Calculated properties

crystal & space group & case & functional & result \\
\hline
InTe & R-3m & sheet, 2 layers & vdW-DF2 & harmonic average of the effective mass of holes over crystal directions 1.125 m₀ \\
Bi2 Ni3 Te2 & C2/m & (110) facet, 11.3 Å slab & HISS & work function 4.65 eV \\
Ba4 Bi4 Mg1 Zn1 & I222 & - & r2SCAN & E$_f$ -0.98 eV/atom \\
Hf1 O12 Pd4 Ti1 & C2/m & - & PBEsol & formation energy referenced to the P$\bar{3}$1m phases of TiPd$_2$O$_6$ and HfPd$_2$O$_6$ 7.967 meV per atom \\